Simulation summary

| Formula | Space group | Method | Remark | Result |
|---|---|---|---|---|
| InTi₃Zn₂ | P4/mmm | PET-OMAD-S (machine-learned potential) | - | elastic constant C44 87.42 GPa; Poisson's ratio (Hill average) 0.303; longitudinal speed of sound in a polycrystal 5.158 km/s; transverse speed of sound in a polycrystal 2.742 km/s; elastic Debye temperature 361.6 K |
| N₅Ta₂TiV₂ | P3m1 | PET-OMAD-S (machine-learned potential) | - | elastic constant C44 183.3 GPa; Poisson's ratio (Hill average) 0.216; longitudinal speed of sound in a polycrystal 7.537 km/s; transverse speed of sound in a polycrystal 4.537 km/s; elastic Debye temperature 704.0 K |
| P₂SrZn₂ | I4/mmm | PET-OMat-S (machine-learned potential) | - | elastic constant C44 8.66 GPa; Poisson's ratio (Hill average) 0.327; longitudinal speed of sound in a polycrystal 4.275 km/s; transverse speed of sound in a polycrystal 2.166 km/s; elastic Debye temperature 264.8 K |
| AgRuAu2 | I-4m2 | SevenNet-0 (machine-learned potential) | doubtful: it relaxed to a cell whose proportions differ from the given one's by over 8% | elastic constant C44 34.12 GPa; Poisson's ratio (Hill average) 0.423; longitudinal speed of sound in a polycrystal 3.393 km/s; transverse speed of sound in a polycrystal 1.236 km/s; elastic Debye temperature 161.8 K |
| Pb6SSe4Te | P3m1 | PET-OMat-S (machine-learned potential) | - | elastic constant C44 35.70 GPa; Poisson's ratio (Hill average) 0.279; longitudinal speed of sound in a polycrystal 3.060 km/s; transverse speed of sound in a polycrystal 1.694 km/s; elastic Debye temperature 180.1 K |
| PtWZr₆ | I4/mmm | MACE-MPA-0 (machine-learned potential) | - | elastic constant C44 57.63 GPa; Poisson's ratio (Hill average) 0.354; longitudinal speed of sound in a polycrystal 4.438 km/s; transverse speed of sound in a polycrystal 2.112 km/s; elastic Debye temperature 257.4 K |
| Ag₃Ni₂Rh | P4/mmm | MACE-MPA-0 (machine-learned potential) | - | elastic constant C44 74.39 GPa; Poisson's ratio (Hill average) 0.325; longitudinal speed of sound in a polycrystal 4.268 km/s; transverse speed of sound in a polycrystal 2.175 km/s; elastic Debye temperature 294.7 K |
| FeHf₂LiO₆ | R3 | Hartree-Fock | - | elastic constant C44 71.31 GPa; largest spin moment on one atom 4.616 μB; Poisson's ratio (Hill average) 0.273; longitudinal speed of sound in a polycrystal 6.080 km/s; transverse speed of sound in a polycrystal 3.395 km/s; elastic Debye temperature 495.4 K |
| GeSiW | I4mm | PET-OMAD-S (machine-learned potential) | - | elastic constant C44 151.7 GPa; Poisson's ratio (Hill average) 0.195; longitudinal speed of sound in a polycrystal 6.020 km/s; transverse speed of sound in a polycrystal 3.706 km/s; elastic Debye temperature 503.4 K |
| Cu₂MgRh | I4/mmm | MACE-MPA-0 (machine-learned potential) | doubtful: it relaxed to a cell whose proportions differ from the given one's by over 8% | elastic constant C44 71.03 GPa; Poisson's ratio (Hill average) 0.334; longitudinal speed of sound in a polycrystal 4.780 km/s; transverse speed of sound in a polycrystal 2.386 km/s; elastic Debye temperature 332.2 K |
| CuGe₂LaNi | I4̄m2 | PET-OMat-S (machine-learned potential) | - | elastic constant C44 51.93 GPa; Poisson's ratio (Hill average) 0.289; longitudinal speed of sound in a polycrystal 4.647 km/s; transverse speed of sound in a polycrystal 2.532 km/s; elastic Debye temperature 321.5 K |
| AlNaS₂ | P3̄m1 | PET-OMat-S (machine-learned potential) | - | elastic constant C44 24.70 GPa; Poisson's ratio (Hill average) 0.248; longitudinal speed of sound in a polycrystal 6.385 km/s; transverse speed of sound in a polycrystal 3.695 km/s; elastic Debye temperature 463.0 K |
| Mo2Ag2Cu | I4mm | PET-OMat-S (machine-learned potential) | - | elastic constant C44 77.16 GPa; Poisson's ratio (Hill average) 0.360; longitudinal speed of sound in a polycrystal 4.672 km/s; transverse speed of sound in a polycrystal 2.182 km/s; elastic Debye temperature 293.3 K |
| CdCl₆RbY | P312 | PBEsol | - | elastic constant C44 6.09 GPa; highest zone-centre vibration of the computed cell 258.6 cm⁻¹; Poisson's ratio (Hill average) 0.328; longitudinal speed of sound in a polycrystal 2.776 km/s; transverse speed of sound in a polycrystal 1.405 km/s; elastic Debye temperature 147.5 K |
| Al₂BaRh | R3̄m | PET-OMat-S (machine-learned potential) | - | elastic constant C44 15.54 GPa; Poisson's ratio (Hill average) 0.294; longitudinal speed of sound in a polycrystal 4.419 km/s; transverse speed of sound in a polycrystal 2.388 km/s; elastic Debye temperature 272.1 K |
| Ba₂PdSr₂ | P4/mmm | PET-OMat-S (machine-learned potential) | - | elastic constant C44 7.23 GPa; Poisson's ratio (Hill average) 0.281; longitudinal speed of sound in a polycrystal 2.774 km/s; transverse speed of sound in a polycrystal 1.530 km/s; elastic Debye temperature 138.5 K |
| Ca₂CdO₃ | P3̄m1 | PET-OMAD-S (machine-learned potential) | - | elastic constant C44 57.51 GPa; Poisson's ratio (Hill average) 0.277; longitudinal speed of sound in a polycrystal 6.335 km/s; transverse speed of sound in a polycrystal 3.516 km/s; elastic Debye temperature 492.3 K |
| Cd₄Hg₃MgSe₈ | P3m1 | PBEsol | - | elastic constant C44 12.13 GPa; Poisson's ratio (Hill average) 0.372; longitudinal speed of sound in a polycrystal 3.327 km/s; transverse speed of sound in a polycrystal 1.500 km/s; elastic Debye temperature 165.5 K |
| PRu₂Si | P4/mmm | PET-MAD-S 1.6 (machine-learned potential) | - | elastic constant C44 117.1 GPa; Poisson's ratio (Hill average) 0.278; longitudinal speed of sound in a polycrystal 6.930 km/s; transverse speed of sound in a polycrystal 3.841 km/s; elastic Debye temperature 550.9 K |
| CdAl2GeN4 | I-42m | PET-OMat-S (machine-learned potential) | - | elastic constant C44 127.0 GPa; Poisson's ratio (Hill average) 0.271; longitudinal speed of sound in a polycrystal 7.477 km/s; transverse speed of sound in a polycrystal 4.192 km/s; elastic Debye temperature 606.7 K |
| CSbSc₂ | P6₃/mmc | MACE-MPA-0 (machine-learned potential) | - | elastic constant C44 47.29 GPa; Poisson's ratio (Hill average) 0.247; longitudinal speed of sound in a polycrystal 5.674 km/s; transverse speed of sound in a polycrystal 3.287 km/s; elastic Debye temperature 412.3 K |
| BaIn2P2 | R-3m | PBEsol | - | elastic constant C44 32.76 GPa; Poisson's ratio (Hill average) 0.246; longitudinal speed of sound in a polycrystal 4.306 km/s; transverse speed of sound in a polycrystal 2.500 km/s; elastic Debye temperature 274.3 K |
| AuNiSrZn | R3m | MACE-MPA-0 (machine-learned potential) | - | elastic constant C44 8.15 GPa; Poisson's ratio (Hill average) 0.355; longitudinal speed of sound in a polycrystal 3.098 km/s; transverse speed of sound in a polycrystal 1.468 km/s; elastic Debye temperature 174.3 K |
| N₂RuSr₂ | I4/mmm | PBEsol | - | elastic constant C44 31.34 GPa; Poisson's ratio (Hill average) 0.291; longitudinal speed of sound in a polycrystal 4.725 km/s; transverse speed of sound in a polycrystal 2.566 km/s; elastic Debye temperature 321.4 K |